{"formula": "Ba3HfF10", "sg": "#63", "xc": "DFT (r2SCAN)", "nearest-neighbour Hf–F distance [Å]": 2.04, "nearest-neighbour Ba–F distance [Å]": 2.61}
{"formula": "Ag2InGaTe4", "sg": "I-42m", "xc": "r²SCAN+rVV10", "nearest-neighbour Ga–Te distance [Å]": 2.64, "nearest-neighbour Ag–Te distance [Å]": 2.75, "nearest-neighbour In–Te distance [Å]": 2.82}
{"formula": "Pb6Se5", "sg": "#12", "xc": "r²SCAN+rVV10", "nearest-neighbour Pb–Se distance [Å]": 3.02}
{"formula": "Cr(SO4)F", "sg": "#15", "xc": "r²SCAN+U", "nearest-neighbour S–O distance [Å]": 1.47, "nearest-neighbour Cr–F distance [Å]": 1.92}
{"formula": "YAlC", "sg": "#63", "xc": "r²SCAN+rVV10", "nearest-neighbour Al–C distance [Å]": 2.06, "nearest-neighbour Y–C distance [Å]": 2.46}
{"formula": "EuCuTeF", "sg": "P4/nmm", "xc": "DFT (r2SCAN)", "nearest-neighbour Eu–F distance [Å]": 2.51, "nearest-neighbour Cu–Te distance [Å]": 2.65}
{"formula": "beta-titanium(III) bromide", "xc": "r²SCAN+U+rVV10", "nearest-neighbour Ti–Br distance [Å]": 2.59}
{"formula": "Li2Sr6Cr2ON8", "sg": "#2", "xc": "DFT (r2SCAN)", "nearest-neighbour Cr–N distance [Å]": 1.73, "nearest-neighbour Li–O distance [Å]": 1.96, "nearest-neighbour Sr–O distance [Å]": 2.43, "nearest-neighbour Sr–N distance [Å]": 2.55}
{"formula": "YWO4", "sg": "#5", "xc": "r²SCAN+U", "nearest-neighbour W–O distance [Å]": 1.81, "nearest-neighbour Y–O distance [Å]": 2.25}
{"formula": "BaCo3V2O8(OH)2", "sg": "#166", "xc": "r²SCAN+U", "nearest-neighbour O–H distance [Å]": 0.99, "nearest-neighbour V–O distance [Å]": 1.66, "nearest-neighbour Co–O distance [Å]": 1.96, "nearest-neighbour Ba–O distance [Å]": 2.83}
{"formula": "SrCu(SeO3)2", "sg": "#15", "xc": "DFT (r2SCAN)", "nearest-neighbour Se–O distance [Å]": 1.67, "nearest-neighbour Cu–O distance [Å]": 1.92, "nearest-neighbour Sr–O distance [Å]": 2.58}
{"formula": "RbYbS2", "sg": "#166", "xc": "r²SCAN+rVV10", "nearest-neighbour Yb–S distance [Å]": 2.72, "nearest-neighbour Rb–S distance [Å]": 3.29}
{"formula": "BaAg2SnSeS3", "sg": "#1", "xc": "r²SCAN+rVV10", "nearest-neighbour Sn–S distance [Å]": 2.40, "nearest-neighbour Ag–S distance [Å]": 2.45, "nearest-neighbour Sn–Se distance [Å]": 2.53, "nearest-neighbour Ba–S distance [Å]": 3.30}
{"formula": "Gd(OH)2Cl", "sg": "#11", "xc": "DFT (r2SCAN)", "nearest-neighbour O–H distance [Å]": 0.97, "nearest-neighbour Gd–O distance [Å]": 2.36, "nearest-neighbour H–Cl distance [Å]": 2.48}
{"formula": "t-tellurium", "xc": "r²SCAN+rVV10", "dNN(Te–Te) [Å]": 2.85}
{"formula": "ZrSeS2", "sg": "#11", "xc": "r²SCAN+rVV10", "dNN(S–S) [Å]": 2.08, "nearest-neighbour Zr–S distance [Å]": 2.61, "nearest-neighbour Zr–Se distance [Å]": 2.74}